| Compound | Symmetry | Functional | Result |
|---|---|---|---|
| HfTaAg | P4/nmm | SCAN | volume 18.3 Å³/atom |
| SiGeS2Se2 | P1 | HSE06 hybrid DFT | density 3.476 g/cm³; mean distance to the nearest neighbour 2.199 Å; mean distance from Ge to its 4 nearest neighbours 2.304 Å; mean distance from Si to its 4 nearest neighbours 2.206 Å |
| LaCo2Ge2 | I4/mmm | DFT (PBEsol) | volume 16.5 Å³/atom |
| Na2InSbIBr5 | P1 | DFT (PBEsol) | static dielectric constant 19.9 |